{"formula": "LiAlS2", "sg": "Pna21", "xc": "HSE06", "theoretical electronic band gap [eV]": 5.32}